the MgCu₂Zn₄(100) surface (space group I4/mmm) (9.5 Å thick) was studied in HSE06 (remark: doubtful), where its work function equals 3.91 eV. Indium on the zirconium site in K₂SnZrSe₄ (space group P2/m) (substitution level 1/4) was studied in r2SCAN (remark: doubtful), where its substitution energy equals 2.87 eV. The neutral aluminum vacancy (site 5 of 5) in Ag₃Al₅ (space group P1) (32-atom host supercell) was studied in r²SCAN+D4+SOC, where its density of states within about 0.4 eV of the Fermi level equals 0.314 states/eV per atom. the ordered AlP₀.₅As₀.₅(100) surface (space group Pmn2₁) (7.9 Å thick) was studied in r2SCAN, where its surface energy equals 0.84 J/m2. Within r2SCAN, Ba3Hg10In (space group C2/m) is found to have a lattice constant a of 16.10 Å, a lattice constant b of 10.03 Å and a lattice constant c of 5.270 Å. CsKPdH₂ (space group I4mm) was studied in MACE-MPA-0 (machine-learned potential), where its lowest optical phonon at the zone centre (negative if imaginary) equals 34.72 cm⁻¹. Fe₄Zn₃ (space group I4/mmm) was studied in r2SCAN (remark: doubtful), where its lowest optical phonon at the zone centre (negative if imaginary) equals 98.95 cm⁻¹. Within rev-vdW-DF2, LaScPt2Zn (space group I-4m2) (remark: doubtful: it includes the strain energy of another functional's geometry) is found to have a formation energy of -1.00 eV/atom. WMo₂Se₂Te₄ (space group P-6m2) was studied in OFR2, where its calculated widest gap near the Fermi level equals 0.592 eV and its calculated gap between filled and empty levels equals 0.592 eV. Within LDA, the (010) surface of Ca2MnBiO6 (space group C2/m) (5.6 Å film) (remark: not the ground state) is found to have a net magnetic moment of 0.20 μB/atom. Within HSE06, LaYAuZn (space group P4mm) is found to have a calculated band gap of 0.00 eV. Within PBEsol, silicon on the tin site in Fe₃Sn (space group P6₃/mmc) (substitution level 1/6) is found to have a lattice constant a of 5.274 Å, a lattice constant c of 4.243 Å, a mean distance from the doped site to its 12 nearest neighbours of 2.577 Å and a change in volume per atom of -3.080 %.